Calculated properties

With PBEsol (partly with r2SCAN force constants) + T-matrix and Boltzmann transport, we obtain for a Ge$_\text{C}$ center in 4H-carborundum (No. 186) (4H, hexagonal carbon site, +1 charge state with 1 unpaired electron, electron-phonon scattering neglected, isotropic average) (remark: the same calculation in r2SCAN missed its lab check on dopants that give free carriers; the defect's scattering is probably a little low; leaves out scattering by the defect's spin or reorientation; rough, as its electronic state depends on the k-points; sensitive to a small gap between the defect's levels) a threshold defect concentration (lowering the lattice thermal conductivity at 300 K by 10%) of 1.2e+18 cm⁻³ and a threshold defect concentration (lowering the lattice thermal conductivity at 300 K by 50%) of 3.1e+19 cm⁻³. With HSE06 (partly with r2SCAN force constants) + T-matrix and Boltzmann transport, we obtain for Al on B's site in zinc-blende BP (F-43m) (neutral) (remark: the same calculation in r2SCAN missed its lab check) a threshold defect concentration (lowering the lattice thermal conductivity at 300 K by 10%) of 3.1e+18 cm⁻³ and a threshold defect concentration (lowering the lattice thermal conductivity at 300 K by 50%) of 7.2e+19 cm⁻³. With HSE06 (partly with r2SCAN force constants) + T-matrix and Boltzmann transport, we obtain for a F$_\text{As}$ center in GaAs (gallium(III) arsenide) (uncharged defect, fluorine relaxed away from the ideal site, effectively an interstitial with an adjacent vacancy) (remark: the same calculation in r2SCAN missed its lab check) a threshold defect concentration (lowering the lattice thermal conductivity at 300 K by 10%) of 5.6e+18 cm⁻³ and a threshold defect concentration (lowering the lattice thermal conductivity at 300 K by 50%) of 7.4e+19 cm⁻³. With r2SCAN + T-matrix and Boltzmann transport, we obtain for a Fe$_\text{i}$ center in C (carbon) (No. 227) (q = +1, S = 1/2, no scattering by free electrons or holes) (remark: this method missed its lab check on dopants that give free carriers; leaves out scattering by the defect's spin or reorientation) a threshold defect concentration (lowering the lattice thermal conductivity at 300 K by 10%) of 8.6e+17 cm⁻³ and a threshold defect concentration (lowering the lattice thermal conductivity at 300 K by 50%) of 1.1e+19 cm⁻³. Calculations on N on O's site in rutile GeO2 (P42/mnm) (charge -1, no free-carrier scattering, averaged over directions) with HSE06 (partly with r2SCAN force constants) + T-matrix and Boltzmann transport (remark: the same calculation in r2SCAN missed its lab check on dopants that give free carriers; the defect's scattering is probably a little low) yield a threshold defect concentration (lowering the lattice thermal conductivity at 300 K by 10%) of 2.8e+20 cm⁻³. Calculations on a Pt$_\text{Sn}$ center in tetragonal rutile stannic oxide (direction-averaged value for charge-neutral defects) with HSE06 (partly with r2SCAN force constants) + T-matrix and Boltzmann transport (remark: the same calculation in r2SCAN missed its lab check) yield a threshold defect concentration (lowering the lattice thermal conductivity at 300 K by 10%) of 9.4e+19 cm⁻³. With HSE06 (partly with r2SCAN force constants) + T-matrix and Boltzmann transport, we obtain for a F$_\text{i}$ center in InAs (indium(III) arsenide) (defect charge -1, carrier-phonon scattering not included) (remark: the same calculation in r2SCAN missed its lab check on dopants that give free carriers; the defect's scattering is probably a little low) a threshold defect concentration (lowering the lattice thermal conductivity at 300 K by 10%) of 1.3e+19 cm⁻³ and a threshold defect concentration (lowering the lattice thermal conductivity at 300 K by 50%) of 2.9e+20 cm⁻³. With PBEsol (partly with r2SCAN force constants) + T-matrix and Boltzmann transport, we obtain for an Y$_\text{Mg}$ center in MgO (magnesia) (defect charge +1, carrier-phonon scattering not included) (remark: the same calculation in r2SCAN missed its lab check on dopants that give free carriers; the defect's scattering is probably a little low) a threshold defect concentration (lowering the lattice thermal conductivity at 300 K by 10%) of 2.3e+19 cm⁻³ and a threshold defect concentration (lowering the lattice thermal conductivity at 300 K by 50%) of 4e+20 cm⁻³.